First-principles data

At the r²SCAN with spin–orbit coupling level, p-type conduction in CaAu<sub>2</sub>SnSe<sub>4</sub> (space group I222) shows a thermoelectric power at 600 K and a carrier density of 1e+18 cm⁻³ of 568 μV/K, a thermoelectric power at 600 K and a carrier density of 1e+19 cm⁻³ of 371 μV/K, a thermoelectric power at 600 K and a carrier density of 1e+20 cm⁻³ of 182 μV/K and a thermoelectric power at 600 K and a carrier density of 1e+21 cm⁻³ of 53 μV/K. According to r²SCAN with spin–orbit coupling, conduction-band electrons in Sr<sub>5</sub>Bi<sub>2</sub>OS (space group P4/mmm) (remark: The undoped crystal's own electrons and holes change the coefficient by 10 μV/K or more up to 10¹⁸ per cm³ at 900 K, and the second set's often at heavier doping and lower temperature too. Those values hang on the gap, and on giving electrons and holes the same relaxation time. r2SCAN usually makes a gap too narrow. HSE06 gives these bands a gap of 0.90 eV) has a thermoelectric power at 600 K and a carrier density of 1e+18 cm⁻³ of -467 μV/K, a thermoelectric power at 600 K and a carrier density of 1e+19 cm⁻³ of -277 μV/K, a thermoelectric power at 600 K and a carrier density of 1e+20 cm⁻³ of -130 μV/K and a thermoelectric power at 600 K and a carrier density of 1e+21 cm⁻³ of -69 μV/K. According to r²SCAN with spin–orbit coupling, conduction-band electrons in LaYO<sub>2</sub> (space group R-3m) (remark: The undoped crystal's own electrons and holes change the coefficient by 10 μV/K or more up to 10²⁰ per cm³ at 300 K, up to 10²¹ at 600 K and up to 10²¹ at 900 K, and the second set's often at heavier doping and lower temperature too. Those values hang on the overlap, and on giving electrons and holes the same relaxation time. r2SCAN can close a real gap. HSE06 gives these bands no gap) has a thermoelectric power at 600 K and a carrier density of 1e+18 cm⁻³ of -18 μV/K, a thermoelectric power at 600 K and a carrier density of 1e+19 cm⁻³ of -19 μV/K, a thermoelectric power at 600 K and a carrier density of 1e+20 cm⁻³ of -28 μV/K and a thermoelectric power at 600 K and a carrier density of 1e+21 cm⁻³ of -66 μV/K. At the r²SCAN with spin–orbit coupling level, p-type conduction in SrSnOTe (space group Pnma) shows a thermoelectric power at 600 K and a carrier density of 1e+18 cm⁻³ of 558 μV/K, a thermoelectric power at 600 K and a carrier density of 1e+19 cm⁻³ of 361 μV/K, a thermoelectric power at 600 K and a carrier density of 1e+20 cm⁻³ of 174 μV/K and a thermoelectric power at 600 K and a carrier density of 1e+21 cm⁻³ of 45 μV/K. According to r²SCAN with spin–orbit coupling, conduction-band electrons in Zn<sub>3</sub>Ti<sub>2</sub>O<sub>7</sub> (space group Cmc2<sub>1</sub>) has a thermoelectric power at 600 K and a carrier density of 1e+18 cm⁻³ of -813 μV/K, a thermoelectric power at 600 K and a carrier density of 1e+19 cm⁻³ of -615 μV/K, a thermoelectric power at 600 K and a carrier density of 1e+20 cm⁻³ of -417 μV/K and a thermoelectric power at 600 K and a carrier density of 1e+21 cm⁻³ of -229 μV/K. At the r²SCAN with spin–orbit coupling level, p-type conduction in GeTeSe (space group Immm) (remark: The undoped crystal's own electrons and holes change the coefficient by 10 μV/K or more up to 10²¹ per cm³ at 300 K, up to 10²¹ at 600 K and up to 10²¹ at 900 K, and the second set's often at heavier doping and lower temperature too. Those values hang on the overlap, and on giving electrons and holes the same relaxation time. r2SCAN can close a real gap) shows a thermoelectric power at 600 K and a carrier density of 1e+18 cm⁻³ of 6 μV/K, a thermoelectric power at 600 K and a carrier density of 1e+19 cm⁻³ of 6 μV/K, a thermoelectric power at 600 K and a carrier density of 1e+20 cm⁻³ of 9 μV/K and a thermoelectric power at 600 K and a carrier density of 1e+21 cm⁻³ of 22 μV/K. According to HSE06 with spin–orbit coupling, electrons in Mg3HgSe4 (space group P-43m) has a thermoelectric power at 600 K and a carrier density of 1e+18 cm⁻³ of -360 μV/K, a thermoelectric power at 600 K and a carrier density of 1e+19 cm⁻³ of -175 μV/K and a thermoelectric power at 600 K and a carrier density of 1e+20 cm⁻³ of -57 μV/K. At the r²SCAN with spin–orbit coupling level, holes in Ca4NF5 (space group Immm) shows a thermoelectric power at 600 K and a carrier density of 1e+18 cm⁻³ of 806 μV/K, a thermoelectric power at 600 K and a carrier density of 1e+19 cm⁻³ of 608 μV/K, a thermoelectric power at 600 K and a carrier density of 1e+20 cm⁻³ of 410 μV/K and a thermoelectric power at 600 K and a carrier density of 1e+21 cm⁻³ of 214 μV/K. At the r²SCAN with spin–orbit coupling level, p-type conduction in Mg<sub>4</sub>GeSi (space group P4/mmm) (remark: The undoped crystal's own electrons and holes change the coefficient by 10 μV/K or more up to 10¹⁹ per cm³ at 600 K and up to 10²⁰ at 900 K, and the second set's often at heavier doping and lower temperature too. Those values hang on the gap, and on giving electrons and holes the same relaxation time. r2SCAN usually makes a gap too narrow. HSE06 gives these bands a gap of 0.39 eV) shows a thermoelectric power at 600 K and a carrier density of 1e+18 cm⁻³ of 93 μV/K, a thermoelectric power at 600 K and a carrier density of 1e+19 cm⁻³ of 385 μV/K, a thermoelectric power at 600 K and a carrier density of 1e+20 cm⁻³ of 249 μV/K and a thermoelectric power at 600 K and a carrier density of 1e+21 cm⁻³ of 89 μV/K. At the HSE06 with spin–orbit coupling level, conduction-band electrons in BaTiGe<sub>2</sub>O<sub>7</sub> (space group C2) (remark: The electrons are so heavy that they may hop rather than move in bands, which the calculation assumes) shows a thermoelectric power at 600 K and a carrier density of 1e+18 cm⁻³ of -797 μV/K, a thermoelectric power at 600 K and a carrier density of 1e+19 cm⁻³ of -599 μV/K, a thermoelectric power at 600 K and a carrier density of 1e+20 cm⁻³ of -400 μV/K and a thermoelectric power at 600 K and a carrier density of 1e+21 cm⁻³ of -198 μV/K. At the r²SCAN with spin–orbit coupling level, conduction-band electrons in Ba<sub>2</sub>P<sub>2</sub>TeO<sub>9</sub> (space group P-1) shows a thermoelectric power at 600 K and a carrier density of 1e+18 cm⁻³ of -664 μV/K, a thermoelectric power at 600 K and a carrier density of 1e+19 cm⁻³ of -465 μV/K, a thermoelectric power at 600 K and a carrier density of 1e+20 cm⁻³ of -267 μV/K and a thermoelectric power at 600 K and a carrier density of 1e+21 cm⁻³ of -72 μV/K. According to HSE06 with spin–orbit coupling, p-type conduction in AuInSe<sub>2</sub> (space group I-42m) has a thermoelectric power at 600 K and a carrier density of 1e+18 cm⁻³ of 685 μV/K, a thermoelectric power at 600 K and a carrier density of 1e+19 cm⁻³ of 487 μV/K, a thermoelectric power at 600 K and a carrier density of 1e+20 cm⁻³ of 292 μV/K and a thermoelectric power at 600 K and a carrier density of 1e+21 cm⁻³ of 116 μV/K. According to HSE06 with spin–orbit coupling, conduction-band electrons in double perovskite Sr<sub>2</sub>YSbO<sub>6</sub> has a thermoelectric power at 600 K and a carrier density of 1e+18 cm⁻³ of -481 μV/K, a thermoelectric power at 600 K and a carrier density of 1e+19 cm⁻³ of -287 μV/K, a thermoelectric power at 600 K and a carrier density of 1e+20 cm⁻³ of -133 μV/K and a thermoelectric power at 600 K and a carrier density of 1e+21 cm⁻³ of -74 μV/K. According to HSE06 with spin–orbit coupling, conduction-band electrons in AcBr<sub>3</sub> (space group P6<sub>3</sub>/m) has a thermoelectric power at 600 K and a carrier density of 1e+18 cm⁻³ of -542 μV/K, a thermoelectric power at 600 K and a carrier density of 1e+19 cm⁻³ of -346 μV/K, a thermoelectric power at 600 K and a carrier density of 1e+20 cm⁻³ of -162 μV/K and a thermoelectric power at 600 K and a carrier density of 1e+21 cm⁻³ of -47 μV/K. At the HSE06 with spin–orbit coupling level, p-type conduction in K<sub>3</sub>Sb<sub>2</sub>(NO<sub>3</sub>)<sub>2</sub>F<sub>7</sub> (space group C2/m) (remark: The holes are so heavy that they may hop rather than move in bands, which the calculation assumes) shows a thermoelectric power at 600 K and a carrier density of 1e+18 cm⁻³ of 764 μV/K, a thermoelectric power at 600 K and a carrier density of 1e+19 cm⁻³ of 566 μV/K, a thermoelectric power at 600 K and a carrier density of 1e+20 cm⁻³ of 367 μV/K and a thermoelectric power at 600 K and a carrier density of 1e+21 cm⁻³ of 164 μV/K. At the r²SCAN with spin–orbit coupling level, conduction-band electrons in Hg<sub>2</sub>GeSiAs<sub>4</sub> (space group I-4) (remark: The undoped crystal's own electrons and holes change the coefficient by 10 μV/K or more up to 10¹⁸ per cm³ at 300 K, up to 10¹⁸ at 600 K and up to 10¹⁹ at 900 K, and the second set's often at heavier doping and lower temperature too. Those values hang on the gap, and on giving electrons and holes the same relaxation time. r2SCAN usually makes a gap too narrow) shows a thermoelectric power at 600 K and a carrier density of 1e+18 cm⁻³ of -55 μV/K and a thermoelectric power at 600 K and a carrier density of 1e+19 cm⁻³ of -75 μV/K.